Simulation summary

GW (G₀W₀@r2SCAN) run on Cs2LiYBi2 (space group P-4m2, No. 115), start: r²SCAN finished: calculated bandgap = 2.22 eV
DD-RSH-CAM with spin-orbit coupling run on Rb5S2Cl (space group P21/c) finished: calculated bandgap = 4.34 eV
hybrid DFT (HSE06) run on Al2(BO3)F3 (space group R32, No. 155) finished: calculated bandgap = 9.02 eV
r2SCANh run on CaCdB2O5 (space group P1) finished: calculated bandgap = 4.65 eV
GW (G₀W₀@HSE06) run on BiCdS2Cl (space group Pnma, No. 62) finished: calculated bandgap = 3.16 eV
r2SCAN+rVV10 run on monoclinic barium bismuth oxide (space group C2/m, No. 12) finished: calculated bandgap = 0.28 eV
DFT (r2SCAN) run on TlZrTe2 (space group P63/mmc, No. 194) finished: calculated bandgap = 0.00 eV
hybrid DFT (HSE06) run on chalcopyrite magnesium silicon nitride (space group I-42d, No. 122) finished: calculated bandgap = 4.74 eV; vs lab value: MgSiN2 (Pna21): band gap 5.6 eV (X-ray emission and absorption)
hybrid DFT (HSE06) run on RbLaHf2O6 (space group Pmc21, No. 26) finished: calculated bandgap = 5.40 eV
DFT (r2SCAN) run on NiPtAl4 (space group I41/amd, No. 141) finished: calculated bandgap = 0.00 eV
DFT (r2SCAN) run on ScW3Re2B4 (space group Pmmm, No. 47) finished: calculated bandgap = 0.00 eV
hybrid DFT (HSE06) run on Cs2LiAuS2 (space group Cccm, No. 66) finished: calculated bandgap = 2.85 eV
hybrid DFT (HSE06) run on CaBe4CN2 (space group P4/mmm, No. 123) finished: calculated bandgap = 2.22 eV
hybrid DFT (HSE06) run on NaYTeSe (space group P21/m) finished: calculated bandgap = 2.02 eV
DFT (r2SCAN) run on OsSbSe (space group P21/c, No. 14) finished: calculated bandgap = 1.24 eV
r2SCAN+U run on CrW2O6 (space group Cm, No. 8) finished: calculated bandgap = 0.27 eV
rev-vdW-DF2 run on TlCdO2Cl (space group P21/m, No. 11), spin polarisation off finished: calculated bandgap = 0.00 eV
r2SCAN+rVV10 run on RbLaGeS4 (space group P21, No. 4) finished: calculated bandgap = 2.78 eV
hybrid DFT (HSE06) run on Ba2AgIO6 (space group Fm-3m) finished: calculated bandgap = 1.60 eV
DFT (r2SCAN) run on Li2Si2O5 (LS2) (space group C2221, No. 20) finished: calculated bandgap = 5.88 eV
HSE06+D3 run on BiBO3 (bismuth orthoborate) (space group P6322, No. 182) finished: calculated bandgap = 3.84 eV
hybrid DFT (HSE06) run on RbSn2IF4 (space group C2/m, No. 12) finished: calculated bandgap = 3.29 eV
DFT-PBE run on AgNiF6 (space group P-1, No. 2) finished: calculated bandgap = 0.00 eV
r2SCAN+rVV10 run on CdIn2S4 (cadmium thioindate) (space group I-4, No. 82) finished: calculated bandgap = 1.95 eV; vs lab value: CdIn2S4 (spinel, Fd-3m): band gap 2.2 eV (298 K, indirect)
hybrid DFT (HSE06) run on LaAgTi2O6 (space group P4/mmm, No. 123) finished: calculated bandgap = 3.38 eV
hybrid DFT (HSE06) run on NaScTi2O6 (space group R-3, No. 148) finished: calculated bandgap = 5.19 eV
DFT (r2SCAN) run on AlMoO2(OH)2 (space group Fdd2) finished: calculated bandgap = 2.10 eV
DD-r2SCANH run on NaAlSiO4 (space group Pca21) finished: calculated bandgap = 9.28 eV
r2SCAN+rVV10 run on PdCl2 (space group R-3m) finished: calculated bandgap = 1.15 eV
hybrid DFT (HSE06) run on Li4SiO4 (tetralithium silicate) (space group P-43m, No. 215) finished: calculated bandgap = 7.44 eV
r2SCAN+rVV10 run on PdPt2Cl6 (space group C2/m) finished: calculated bandgap = 0.71 eV
hybrid DFT (HSE06) run on CsK2Au3As2 (space group R-3m, No. 166) finished: calculated bandgap = 1.63 eV